DFT results

DFT (r2SCAN) run on CuPt4Se8 in F-43m finished: bulk modulus = 67 GPa
DFT (r2SCAN) run on Y₆Rh₅Cu in Cmmm finished: resistivity times mean free path along worst axis = 16.7 ×10⁻¹⁶ Ω m²
DFT (r2SCAN) run on Sc₂TiPt₃ in Immm finished: mean Bader charge (Sc) = 1.67 e, mean Bader charge (Ti) = 1.61 e, mean Bader charge (Pt) = -1.65 e
r²SCAN+rVV10 run on LaY2ScSb4 in P2/m finished: states at the Fermi level per eV per atom of its element (La 5d) = 0.14, states at the Fermi level per eV per atom of its element (La 4f) = 0.031, states at the Fermi level per eV per atom of its element (Y 4d) = 0.12, states at the Fermi level per eV per atom of its element (Sc 3d) = 0.14, states at the Fermi level per eV per atom of its element (Sb 5s) = 0.00, states at the Fermi level per eV per atom of its element (Sb 5p) = 0.084
DFT (r2SCAN) run on Pd3Ag2Au4 in C2/m finished: reflectance (450 nm) = 51 %, reflectance (550 nm) = 56 %, reflectance (633 nm) = 60 %, reflectance (650 nm) = 61 %
DFT (r2SCAN) run on LaPd2PtP in P4/nmm finished: permittivity at 633 nm (ε1) = 2.8, permittivity at 633 nm (ε2) = 14
r²SCAN shifted to the HSE06 gap run on NbSb₃O₈ in Pc finished: refractive index at 589 nm (at 4° from a) = 2.25, refractive index at 589 nm (nearly perpendicular to the ab plane) = 2.34, refractive index at 589 nm (along b) = 2.38
r²SCAN+rVV10 run on AgIn₁₂Bi₆ in R3̄ finished: field gradient Vzz (Bi) = 17.2 ×10²¹ V/m², field gradient's asymmetry (Bi) = 0.84, quadrupole coupling size (Bi) = 176 MHz, highest NQR line (Bi) = 27.5 MHz
r²SCAN+U run on MgV₆O₁₅ in Cm finished: plasma frequency = 1.09 eV, rms Fermi velocity = 3.36 ×10⁵ m/s, resistivity times mean free path = 140 ×10⁻¹⁶ Ω m², lowest plasma frequency = 0.02 eV, highest plasma frequency = 1.88 eV, resistivity times mean free path along best axis = 46.7 ×10⁻¹⁶ Ω m²
DFT (r2SCAN) run on BaAg(SeO₃)₂ in C2/c finished: nearest neighbours (Se–O) = 1.67 Å, nearest neighbours (Ag–O) = 2.13 Å, nearest neighbours (Ba–O) = 2.79 Å
r²SCAN+rVV10 run on RbAgPbCl₄ in P2₁/m finished: volume = 28.1 Å³ per atom
DFT (r2SCAN) run on MgRu₂Si₂ in I4/mmm finished: interband ε2 (3 eV) = 9.1, interband ε2 (5 eV) = 8.9